First-principles data

According to ωB97X-D3(BJ), the gas-phase reaction B(CH₃)₂(NH₂) + NH₃ → B(CH₃)(NH₂)₂ + CH₄ has a B–C bond distance (reacting bond, first reactant) of 1.58 Å, a MBO of the reacting B–C bond in reactant 1 of 1.18, a Hirshfeld charge of B in the first reactant of 0.18 e, a r(H-N) for the reacting bond of reactant 2 of 1.01 Å and a H–N Mayer bond order in the second reactant (reacting bond) of 1.00. According to LAK on r²SCAN geometries, a Zn atom (bonded to 4 O; 3.89 Å from the defect) at an O vacancy (charge +2; the missing O was bonded to 2 Ga and 2 Zn; nearest metals Ga at 2.2 Å, Zn at 2.4 Å, Zn at 2.5 Å, Ga at 2.6 Å and Ga at 3.2 Å) in amorphous GaZnO_x (Ga/Zn = 1/1) (remark: such values missed their lab check; a learned potential made the glass; the sign means little, as η is near 1) has a ⁶⁷Zn NMR quadrupolar coupling parameter C_Q of -21.9 MHz. According to r²SCAN-D4//rev-vdW-DF2, solid Mn(C13H19)(CO)2 (C13H19 has SMILES C=CCCc1c(C)c(C)c(C)[c-]1C) (molecular crystal, space group P21/c, 4 formula units per primitive cell, hypothetical packing copied from the Re analogue) (remark: the same calculation in rev-vdW-DF2 missed its lab check on differences between like compounds) has a static sublimation energy without vibrational contributions of 98.5 kJ mol⁻¹, an enthalpy of sublimation at 298 K, estimated as the static sublimation energy minus 2RT of 93.5 kJ mol⁻¹ and a D4 contribution to ΔE_sub (static) of 63.1 kJ mol⁻¹. According to HSE06, the N-Si pair (N_O–Si_Al) in corundum (Al₂O₃) (charge -1, spin 1/2, about C1 symmetry, nucleus: O with 1 Si at 1.76 Å and 3 Al at 1.88 to 2.07 Å, 1.76 Å from the atom with the most spin, mean of 2 alike) (remark: this charge is never the stable one) has a ¹⁷O isotropic hyperfine coupling constant of -102 MHz, a ¹⁷O dipolar hyperfine coupling T (A∥ = a_iso + 2T) of -7.88 MHz, a site spin magnetisation (Voronoi-cell integration) of 0.057 electrons, a s-orbital spin population in the atom's PAW sphere of 0.011 electrons and an atomic p spin population ρp (PAW sphere) of 0.033 electrons. According to LAK on r²SCAN geometries, an H atom (of a hydroxyl; nearest O at 0.988 and 2.61 Å; its O has Zn at 2.02 Å (which has 4 O), In at 2.19 Å (5 O), In at 2.35 Å (6 O); H at 1.46 Å) at two interstitial H from a split H2 (charge 0; as one H on metal and a hydroxyl; the metals nearest to either H are In at 1.8 Å, Zn at 2.3 Å, In at 2.6 Å, In at 2.8 Å and In at 3.2 Å) in amorphous In-Zn oxide (In:Zn = 5:1) (remark: such values missed their lab check, which had only other elements; a learned potential made the glass) has a ²H QCC (C_Q) of 0.225 MHz and a quadrupole asymmetry parameter η of 0.04. According to r²SCAN, an O atom (neighbours In at 2.14 Å (which has 5 O), In at 2.15 Å (5 O), In at 2.26 Å (6 O), In at 2.40 Å (5 O); 2.37 Å from the defect) at an O vacancy (charge +2; the missing O was bonded to 4 In; nearest metals In at 2.1 Å, In at 2.2 Å, In at 2.5 Å, In at 2.6 Å and Zn at 3.4 Å) in amorphous In-Ga-Zn oxide (In:Ga:Zn = 10:1:1) (remark: such values missed their lab check; a learned potential made the glass) has an electric quadrupole coupling constant C_Q of the O-17 nucleus of 4.27 MHz and a quadrupole asymmetry parameter η of 0.22. According to optB88-vdW//rev-vdW-DF2, the reaction CH3OH* → CH3O* + H* on Mo(110) precovered with 1.7 C6H6 per nm² (1.75 nm² cell) (remark: the same calculation in rev-vdW-DF2 missed its lab check on clean surfaces' barriers; the clean surface's cell may differ in width) has an ETS(covered) − ETS(clean), both relative to the gas phase of 0.12 eV. At the PBEsol on HSE06 geometries level, the Be-C pair (Be_Al–C_N) in wurtzite AlN [P6₃mc] (charge -1, spin 1/2, about C3v symmetry, nucleus: N with 4 Al at 1.88 to 1.93 Å, 3.02 Å from the atom with the most spin, mean of 3 alike) shows a ¹⁴N isotropic hyperfine coupling constant of 5.21 MHz, a dipolar hyperfine coupling T of ¹⁴N (A∥ = A_iso + 2T) of 1.89 MHz, a ¹⁴N nuclear quadrupole coupling constant of 0.07 MHz and a site spin magnetisation (Voronoi-cell integration) of 0.036 electrons. At the r²SCAN level, C on O's site next to Mg on Hf's site in HfO2 [Pca21] (charge +1, at a 3-fold site of O, C1 symmetry, local vibrational mode: the highest of 2) (remark: its lab check passed, but had no case like this) shows a harmonic vibrational wavenumber of 1079 cm-1, a harmonic wavenumber ν̃ with the defect's carbon-12 atom replaced by carbon-13 of 1050 cm-1 and a harmonic vibrational frequency with ¹⁸O substituted for ¹⁶O at an O site 1.40 Å from the defect C atom of 1066 cm-1. At the LAK on r²SCAN geometries level, an O atom (bonded to 1 In, 1 Ga and 1 Zn at 1.82 to 2.05 Å) in non-crystalline In–Ga–Zn oxide with [In]:[Ga]:[Zn] = 1:2:1 (undefected host, quenched structure no. 6) (remark: such values missed their lab check; a learned potential made the glass) shows an electric quadrupole coupling constant C_Q of the O-17 nucleus of 4.63 MHz. According to r²SCAN molecular dynamics, one impact of a neutral 25 eV He atom on pristine W(100) (normal incidence, impact parameter 0.93 Å to a topmost W and 1.44 Å to a second W 1.5 Å below the top, T = 0 K) (remark: not checked against measurements; one trajectory, not a mean) has a relaxed depth of the remaining He relative to the host's highest atom, positive below of 4.7 Å, a distance from the He that stays to the nearest W atom (after relaxing) of 1.91 Å and a number of unrestored bonds in the slab between the remaining atoms, after relaxing of 0.00. According to r²SCAN, Nb [Im3̄m] (under (112)[111̄] shear, all other stress components relaxed) (remark: the structure may change to another form before the highest stress; past the first instability in r2SCAN) has an energy increase ΔE relative to the unsheared crystal at 31.5% shear strain of 206.6 meV/atom, an energy increase ΔE relative to the unsheared crystal at 35% shear strain of 257.3 meV/atom, an energy increase ΔE relative to the unsheared crystal at 38.5% shear strain of 310.8 meV/atom, an energy increase ΔE relative to the unsheared crystal at 42% shear strain of 366.5 meV/atom, an energy increase ΔE relative to the unsheared crystal at 43.8% shear strain of 393.8 meV/atom and an energy increase ΔE relative to the unsheared crystal at 45.5% shear strain of 414.6 meV/atom. According to HSE06, V_Al near the interfaces of SiO₂ on polar-terminated Al₀.₂₅Ga₀.₇₅N (3.1 Å into the Al0.25Ga0.75N from interface 1, the metal face, (0001), of Al0.25Ga0.75N against SiO2, at a site bonded to 4 N, Fermi level at the VBM of Al0.25Ga0.75N, against fcc Al) (remark: one site in one model; a broken-symmetry spin state; a hybrid's energy for a metal is a doubtful reference; not checked against measurements) has a formation energy (q = +1) of 8.24 eV. According to LC-ωPBE-D3(BJ)/SMD//B3LYP-D4, Si-Si bond cleavage in Si(SiH₃)F₂-SiH₃ (a cluster model of silicon) by OH⁻ in aqueous solution (explicit solvation by 4 further H2O, 1 mol dm⁻³ etchant, by an associative mechanism) (remark: this method missed its lab check) has a Δ‡G at 25 °C (greatest increase from the reactants or any preceding local minimum) of 58.9 kJ mol⁻¹ and a log10 of the pseudo-first-order Eyring rate constant per bond in s⁻¹ at 25 °C and 1 mol/L etchant of 2.5. According to r²SCAN, Pᵢ migration in Ru₂Al₃ [I4/mmm] (rate-limiting saddle for diffusion confined to the (001) plane, P bonded to 3 Al and 2 Ru, with host Al atoms pushed off their ideal sites) has a closest P-Al contact of 2.08 Å, a closest P-Ru contact of 2.12 Å, an off-center displacement of P from the vacancy at the nearest ideal Al site of 1.07 Å and a site-to-site distance d for the P jump of 2.18 Å. At the LAK on r²SCAN geometries level, an O atom (bonded to 3 Ga at 1.88 to 1.92 Å) in non-crystalline In–Ga–Zn oxide with [In]:[Ga]:[Zn] = 1:3:6 (undefected host, quenched structure no. 8) (remark: such values missed their lab check; a learned potential made the glass) shows an electric quadrupole coupling constant C_Q of the O-17 nucleus of 4.24 MHz.